Ti2PtNiSi4 (Pm), -0.5% biaxial strain in the (001) plane | DFT (LDA) | lattice constant a 5.277 Å | lattice constant b 3.601 Å | lattice constant c 5.934 Å | density 6.802 g/cm³ | mean distance to the nearest neighbour 2.373 Å | shortest distance from Ni to its first shell of neighbours 2.255 Å
tetragonal SRO (I4/mcm, tetragonal), biaxially strained by -2.4% in the (001) plane | DFT-PBE | lattice constant a 5.421 Å | lattice constant c 8.202 Å | density 6.523 g/cm³ | mean distance to the nearest neighbour 2.095 Å | shortest distance from Sr to its first shell of neighbours 2.544 Å | longest distance from Sr to its first shell of neighbours 3.102 Å [observed: unstrained SrRuO3 (orthorhombic, Pnma): density = 6.484 g/cm³]